[PBE0@PBE] AsSbSTe2, 2D sheet, both in-plane lattice constants changed by +1%: theoretical direct band gap = 1.829 eV
[PET-OMat-S (machine-learned potential)] Ni4PtPdFe2 in No. 25: formation energy from the elements = -0.11 eV per atom
[PBEsol] Li2SbNbO6 in R-3, +2% uniaxial strain along [11-20]: energy difference ΔE with respect to the unstrained lattice = 2.814 meV per atom, uniaxial stress (tension positive) = 4.322 GPa
[PBEsol] Ag3AuCu2Sn2 in Amm2: lattice constant a = 4.597 angstrom, lattice parameter b = 5.918 angstrom, c-axis lattice parameter = 9.947 angstrom, mass per unit volume = 10.86 g/cm^3, average nearest-neighbor distance = 2.770 angstrom, minimum distance from Ag to its nearest neighbors = 2.776 angstrom
[revTPSS] Ti2SiGe3 in No. 21 (remark: doubtful: it includes the strain energy of another functional's geometry): energy per atom referenced to the C2 atomic arrangement = -2.533 meV per atom
[PBE] Be4Se3S in No. 215, biaxially strained by -3% in the (111) plane: energy difference ΔE with respect to the unstrained lattice = 19.28 meV per atom, direction-averaged in-plane stress σ_ip (positive for tension) = -6.473 GPa
[GFN1-xTB (tight binding)] Ga3ScO6 in No. 146, under uniaxial strain of +1.5% in the [11-20] direction: energy difference ΔE with respect to the unstrained lattice = 0.916 meV per atom, uniaxial stress (tension positive) = 1.946 GPa
[r2SCAN] Y4Sb2Te3 in P-43m, at 4 GPa: lattice constant a = 6.897 angstrom, mass per unit volume = 4.969 g/cm^3, average nearest-neighbor distance = 2.979 angstrom, longest Sb bond length in the first coordination shell = 3.001 angstrom, dilatation ΔV/V = -11.35 %
[GFN1-xTB (tight binding)] WMoS4 in P-6m2, +2.4% uniaxial strain along [0001] (remark: doubtful: it relaxed to a cell whose proportions differ from the given one's by over 8%): mean atomic volume = 17.7 Å³/atom
[PBE] ZrHf3O8 in No. 111, biaxially strained by +0.8% in the (001) plane: mean atomic volume = 11.5 Å³/atom
[PET-MAD-S 1.6 (machine-learned potential)] Hf2CN in No. 123, biaxially strained by +1% in the (100) plane: energy difference ΔE with respect to the unstrained lattice = 3.527 meV per atom, direction-averaged in-plane stress σ_ip (positive for tension) = 4.650 GPa
[LDA] Rh6ScC2Te2 in No. 6 (remark: doubtful: it includes the strain energy of another functional's geometry): formation energy from the elements = 0.01 eV per atom
[PBEsol] δ-MoN in No. 186, biaxially strained by +2% in the (0001) plane: lattice constant a = 5.794 angstrom, c-axis lattice parameter = 5.547 angstrom, mass per unit volume = 9.060 g/cm^3, average nearest-neighbor distance = 2.138 angstrom, minimum distance from Mo to its nearest neighbors = 2.125 angstrom, longest Mo bond length in the first coordination shell = 2.215 angstrom; vs measured: unstrained MoN (hexagonal, P63mc): a = 5.725, c = 5.608 Å (superstructure cell with doubled axes); unstrained MoN (phase not stated): density = 9180 kg/m³
[MACE-MPA-0 (machine-learned potential)] HgNa2 in No. 140: mean atomic volume = 30.8 Å³/atom
[r2SCAN+D3(BJ)] AgPO3 in No. 227: electron band mass = 0.33 m0
[PBE] Pd7Pt7Li2 in No. 8, +1.6% (010) biaxial strain, out-of-plane dimension fixed: theoretical electronic band gap = 0.00 eV
[PBEsol] Pt3ZrSi3Ge in No. 6, +2% (001) biaxial strain, out-of-plane dimension fixed: electronic density of states near the Fermi level (within about 0.2 eV) = 0.445 states/eV per atom, energy difference ΔE with respect to the unstrained lattice = 12.87 meV per atom, direction-averaged in-plane stress σ_ip (positive for tension) = 6.359 GPa
[PBEsol] Be2KBO3F2 in No. 167: formation energy from the elements = -2.89 eV per atom
[LDA] AlBSb2 in C2/m: mean atomic volume = 20.8 Å³/atom
[GFN1-xTB (tight binding)] PbGe7 in No. 121: electronic density of states near the Fermi level (within about 0.2 eV) = 0.038 states/eV per atom, isotropic shear modulus μ (Hill approximation) = 28.95 GPa, Young's modulus E in the Hill approximation = 75.63 GPa, elastic stiffness constant C11 = 95.57 GPa, elastic stiffness constant C12 = 49.67 GPa, elastic stiffness constant C13 = 50.30 GPa
[LDA] Al4P3 in No. 166: theoretical electronic band gap = 0.00 eV
[GLLB-SC] SnGe7Se8 in No. 8, +2.4% (001) biaxial strain, out-of-plane dimension fixed (remark: doubtful: the k-points may have missed a band edge, or a crossing of bands): electron band mass = 0.60 m0
[PBE] Tl2Cd2Cl3I3 in P-4m2: mass per unit volume = 4.852 g/cm^3, average nearest-neighbor distance = 2.941 angstrom, lattice constant a = 5.029 angstrom, c-axis lattice parameter = 15.16 angstrom, Tl-site bond length averaged over the 12 nearest neighbours = 4.038 angstrom
[PET-OMat-S (machine-learned potential)] Ni2Pt in No. 139, +1.6% [110] uniaxial strain, lateral dimensions fixed: energy difference ΔE with respect to the unstrained lattice = 3.082 meV per atom, uniaxial stress (tension positive) = 4.794 GPa
[r2SCAN] LiBiCr4O8 in Imm2: magnetic moment = 0.00 Bohr magnetons per atom
[r2SCAN] Ir3Co7 in P3m1, at 10 GPa: lattice constant a = 2.594 angstrom, c-axis lattice parameter = 20.10 angstrom, mass per unit volume = 14.02 g/cm^3, average nearest-neighbor distance = 2.461 angstrom, minimum distance from Co to its nearest neighbors = 2.392 angstrom, longest Co bond length in the first coordination shell = 2.594 angstrom
[PBE] AsAlO3 in No. 160, under 1.5 GPa pressure: electron band mass = 0.73 m0
[PBEsol] CuLiO2 in No. 12, under 10 GPa pressure: lattice constant a = 5.411 angstrom, lattice parameter b = 2.680 angstrom, c-axis lattice parameter = 5.316 angstrom, mass per unit volume = 5.075 g/cm^3, average nearest-neighbor distance = 1.869 angstrom
[MACE-MPA-0 (machine-learned potential)] SbAuS3 in R3c, at 0.5 GPa: mean atomic volume = 23.4 Å³/atom
[PBEsol] AlGa3As4 in No. 160, under uniaxial strain of +1.5% in the [1-100] direction: harmonic mean of the directional hole effective masses = 0.090 m0, energy difference ΔE with respect to the unstrained lattice = 1.674 meV per atom, uniaxial stress (tension positive) = 1.647 GPa
[PBEsol] GaAlN2 in R3m, +3% biaxial strain in the (11-20) plane: mean atomic volume = 11.4 Å³/atom
[PBEsol] BSb in F-43m: electron band mass = 0.31 m0